{"formula": "the reaction NH2* + O* → NH* + OH* on Rh(100)", "xc": "harmonic transition-state theory on rev-vdW-DF2", "remark": "this method missed its lab check on barriers; the barrier may be too low, as DFT didn't follow the whole path", "log10 of the forward reaction rate per site in s⁻¹ at unit coverages and 200 °C": 7.8, "log10 of the forward reaction rate per site in s⁻¹ at unit coverages and 300 °C": 8.6, "log10 of the forward reaction rate per site in s⁻¹ at unit coverages and 400 °C": 9.1, "log10 of the reverse rate constant in s⁻¹ at 300 °C, per site at unit coverages": 6.8}
{"formula": "reaction Pt(MeCp)(CH3)3* + H* → Pt(MeCp)(CH3)2* + CH4* on Pt(111)", "xc": "harmonic transition-state theory on r2SCAN+rVV10//rev-vdW-DF2", "remark": "the same calculation in rev-vdW-DF2 missed its lab check on barriers", "log10 of the forward reaction rate per site in s⁻¹ at unit coverages and 200 °C": 0.0, "log10 of the forward reaction rate per site in s⁻¹ at unit coverages and 300 °C": 2.4, "log10 of the forward reaction rate per site in s⁻¹ at unit coverages and 400 °C": 4.1}